Simulation summary

Within PET-OMat-S (machine-learned potential), the tetragonal iron hemiboride (101) surface [I4/mcm, No. 140] (d_slab = 4.8 Å) is found to have a surface energy γ of 2.74 J/m².
Within r2SCAN meta-GGA, the Mn(P)⁰ defect in Ag₃MnP₂O₈ [P1̄, No. 2] (42-atom supercell, referenced to the pure elements) is found to have a formation energy E_f of 3.46 eV.